DFT results

Task: estimate the HSE06 result for Ca2CuSi (No. 225) (remark: without LO-TO splitting).
Answer: ω_max(Γ) 233 cm^-1

Q: What does PBEsol give for Fr2AgAuS2 (No. 12) (remark: doubtful: two programs disagree under PBEsol)?
A: The volume is 34.4 Å3/atom.